Calculated properties

monoclinic Ge4SSe2Te (space group P2/m, No. 10), at 1.5 GPa; SevenNet-l3i5 (machine-learned potential); average volume per atom: 22.6 Å3/atom
orthorhombic CuCr3 (space group Cmmm, No. 65); DFT (PBEsol); calculated band gap: 0.00 eV
monoclinic Li2Ge2Se3 (space group C2/m, No. 12); PET-MAD-S 1.6 (machine-learned potential); K0: 25 GPa
orthorhombic Sn3Mg4 (space group Immm, No. 71), +5.4% shear strain between [100] and [010]; hybrid DFT (HSE06); calculated band gap: 0.00 eV
trigonal LiRbGeF6 (space group P312, No. 149), +3% biaxial strain in the (11-20) plane; DFT (PBEsol); calculated band gap: 6.11 eV
VPO5 (space group P42/mbc), +2% uniaxial strain along [001]; DFT (PBEsol); directional harmonic mean hole mass ⟨1/mh*⟩⁻¹: 4.314 m_e; strain energy per atom: 2.691 meV per atom; σ_uniaxial (tensile > 0): 3.357 GPa
tetragonal Ge13C (space group I-4m2, No. 119); DFT (r2SCAN); average volume per atom: 21.1 Å3/atom
Sn7Ge4Si (space group P3m1); OFR2 (remark: doubtful: it includes the strain energy of another functional's geometry); E_form: 0.09 eV per atom
Mn3FePd2Ni6 (space group Pmm2); DFT (PBEsol); density of states N(E) averaged over approximately EF ± 0.4 eV: 1.057 states/eV per atom; spin polarization around the Fermi energy: 10.37 %; largest atomic spin magnetic moment: 3.372 μ_B
monoclinic GaCrAg2O4 (space group C2/m, No. 12); hybrid DFT (HSE06); magnetization M: 0.00 μB/atom
tetragonal Sc2Rb2As2S (space group I4/mmm, No. 139); PET-MAD-S 1.6 (machine-learned potential); average volume per atom: 29.3 Å3/atom
tetragonal TlNa2Cl5 (space group I4mm, No. 107); PET-OMAD-S (machine-learned potential) (remark: without LO-TO splitting); highest-frequency Γ mode without LO–TO splitting: 284 cm⁻¹